Calculated properties

formula & symmetry & case & method & E_vac − E_CBM [eV] \\
\hline
SrGaAl2As & P3m1 & (11-20) face, 8.5-Å-thick slab & DFT-LDA & 3.5 \\